Computed values

formula	space group	theory	remark	ω_max(Γ) [cm^-1]
InNbS4	R-3m	PET-OMat-S (machine-learned potential)	without LO-TO splitting	353